First-principles data

Calculations on a (100) slab of ordered GaP0.6As0.4 (space group Imm2, No. 44) (t_film = 7.8 Å) with DFT (PBEsol) yield a surface energy of 0.80 J m-2.
Calculations on W4Te3S5 (space group Pm) with PET-MAD-S 1.6 (machine-learned potential) (remark: doubtful: it includes the strain energy of another functional's geometry) yield a ΔH_f of -0.56 eV per atom.
With r2SCAN+D3(BJ), we obtain for Te substituting for Se (6-fold site) in Al2 Ca2 Se5 (space group P-3m1, No. 164) (site fraction 1/20) an a-axis length of 4.018 Å, a c of 16.71 Å, a mean distance between the dopant and its 6 nearest neighbours of 3.008 Å and a change in cell volume per atom of 1.314 %.
With HSE06 hybrid DFT, we obtain for a (001) slab of strontium nitride fluoride (space group Fd-3m, No. 227) (t_film = 13.2 Å) a computed E_g^dir of 1.698 eV.
With r2SCAN meta-GGA, we obtain for a (100) slab of Fe7 Mn1 (space group I4/mmm, No. 139) (t_film = 7.9 Å) an electronic density of states near the Fermi level (within about 0.2 eV) of 0.790 states/eV per atom, a spin polarization ratio near the Fermi energy of -61.87 % and a maximum atom-resolved spin moment of 4.126 μB.
With DFT-LDA, we obtain for Cs2MgCdAs2 (space group P-4m2) a volume of 28.9 Å³ per atom.
Calculations on Lu substituting for Nb in Nb3Ir (space group Pm-3n) (8.33% Lu) with DFT (PBEsol) yield an electronic density of states near the Fermi level (within about 0.4 eV) of 0.707 states/eV per atom.
Calculations on Cr substituting for Ta in double perovskite strontium aluminum tantalate (site fraction 1/4) with TM yield a total spin moment per cell of 1 μB and a maximum atom-resolved spin moment of 1.126 μB.
With DFT (PBEsol), we obtain for a neutral missing Mo atom (site 2 of 2) in C4 Mo2 Ta1 W1 (space group P3m1, No. 156) (32-atom supercell) an electronic density of states near the Fermi level (within about 0.4 eV) of 0.339 states/eV per atom.
Calculations on As1 N1 Ti3 (space group Cmcm, No. 63) with HSE06 hybrid DFT yield an electronic density of states near the Fermi level (within about 0.4 eV) of 0.335 states/eV per atom.
Calculations on Pb substituting for Mg in Mg1 Ni1 Sc2 (space group P4/mmm, No. 123) (site fraction 1/8) with r2SCAN meta-GGA yield an a-axis length of 3.216 Å, a c of 7.537 Å, a mean distance between the dopant and its 12 nearest neighbours of 3.209 Å and a change in cell volume per atom of -1.178 %.
With N12, we obtain for P substituting for S (site 1 of 4) in Hg1 S4 Se2 Zn5 (space group P3m1, No. 156) (site fraction 1/16) a computed maximum gap around the Fermi energy of 1.154 eV and a computed energy of the lowest unoccupied state relative to the highest occupied state of 0.000 eV.
With HSE06 hybrid DFT, we obtain for a neutral Mg-on-In antisite defect in In3 Mg1 Pd3 (space group R-3m, No. 166) (28-atom supercell) an electronic density of states near the Fermi level (within about 0.4 eV) of 0.322 states/eV per atom.
With r2SCAN+SOC, we obtain for Ti substituting for Y in Cu1 Ru1 Y1 (space group C2/m, No. 12) (site fraction 1/12) an electronic density of states near the Fermi level (within about 0.4 eV) of 0.661 states/eV per atom.
With DFT (PBEsol), we obtain for a neutral Ru interstitial in Ru3 Te8 (space group R-3, No. 148) (33-atom simulation cell, Ru-rich chemical potentials) a defect formation energy of -1.55 eV.
Calculations on F3 Ge1 K1 (space group P21/m, No. 11) with DFT-LDA (remark: doubtful: it includes the strain energy of another functional's geometry) yield a ΔH_f of -2.59 eV per atom.